Simulation summary

thermal ALD of Mo5Si3 on Si-terminated Mo5Si3(110) from MoCl4, then SiH3N(CH3)2, doses: 10 Pa for 2 s then 100 Pa for 10 s, with 5 s purges by a mean-field microkinetic model on rev-vdW-DF2 (worse than guessing on published processes) (remark: this model missed its lab check; some by-products' volatility is assumed; saturation is unsure, as dense layers rebuild the surface; no growth of Mo5Si3, with solid C favoured; that may be false, as this functional puts deposition too far uphill) -> net growth per cycle of molybdenum at a deposition temperature of 100 °C 0.00 atoms/nm², net growth per cycle of silicon at a deposition temperature of 100 °C 0.00 atoms/nm², net growth per cycle of molybdenum at a deposition temperature of 200 °C 0.00 atoms/nm², net growth per cycle of silicon at a deposition temperature of 200 °C 0.00 atoms/nm², net growth per cycle of molybdenum at a deposition temperature of 300 °C 0.13 atoms/nm², net growth per cycle of silicon at a deposition temperature of 300 °C 0.26 atoms/nm²
thermal ALD of MoSi2 on Si-terminated hexagonal MoSi2(10-11) from MoI4, then Si3H8, doses: 10 Pa for 2 s then 100 Pa for 10 s, with 5 s purges by a mean-field microkinetic model on optB88-vdW//rev-vdW-DF2 (worse than guessing on published processes) (remark: this model missed its lab check; growth from the precursor alone may be false; saturation is unsure, as dense layers rebuild the surface; self-limited growth, off the film's composition) -> net growth per cycle of molybdenum at a deposition temperature of 100 °C 0.48 atoms/nm², net growth per cycle of silicon at a deposition temperature of 100 °C 0.29 atoms/nm²